| formula | case | theory | remark | result |
|---|---|---|---|---|
| a free-standing (011) film of 8 cation layers cut from polar orthorhombic (Pca21) Hf0.5Zr0.5O2 | polar axis c, Hf and Zr in alternate planes, at -3% biaxial strain, with 1 × (OH⁻ added on the positive face and H⁺ added on the negative face) per 35 Å² cell | r²SCAN+rVV10 | not checked against measurements | surface energy per unit area (mean of both faces, relative to the equally strained crystal and free H2O at 0 K) 1.37 J/m^2; energy relative to the bulk monoclinic (P21/c) phase without strain and free H2O at 0 K 491.1 meV per cation; E_rel of the parent bulk at equal strain (ref. unstrained bulk m-phase, P21/c) 115.3 meV per cation |
| a free-standing (100) film of 6 cation layers cut from polar orthorhombic (Pca21) HfO2 | polar axis c, with 1 HF taken up on each face per 25 Å² cell | HSE06 on r²SCAN+rVV10 geometries | not checked against measurements | surface energy per unit area (mean of both faces, relative to the crystal and free HF at 0 K) 0.12 J/m^2; excess energy over the bulk monoclinic (P21/c) polymorph and free HF molecules at 0 K 103.6 meV per cation; E(parent bulk) − E(monoclinic P21/c bulk) 72.4 meV per cation; total-energy change on adsorption per HF added to the pristine slab (negative if stabilizing) -2.217 eV |
| free-standing (111) slab of monoclinic (P21/c) ZrO2 with 6 cation layers | clean surface | one-shot HSE06 on r²SCAN+rVV10 orbitals and geometries | not checked against measurements | surface energy per unit area (mean of both faces) 1.24 J/m^2; relative energy ΔE referenced to monoclinic P21/c bulk 319.7 meV per cation |